## InGaAl4P6 in C222, No. 21, -1.5% uniaxial deformation along [010]
PBEsol results
maximum distance from In to its first-shell neighbors: 2.512 Å
average transverse strain: 0.514 %

## CuAl7 in C2/m, No. 12, ε_biax = -3.6% in the (001) plane, all other strains zero
PET-OMat-S (machine-learned potential) results
energy relative to the unstrained structure: 25.57 meV per atom
direction-averaged in-plane stress σ_ip (positive for tension): -8.084 GPa

## Ti2Mo2CN in I-4m2, at 12 GPa
WC results
electronic density of states near the Fermi level (within about 0.2 eV): 0.780 states/eV per atom

## ReIrCu2N6 in R-3, No. 148, at 8 gigapascals
PET-OMat-S (machine-learned potential) results
mean atomic volume: 10 A^3/atom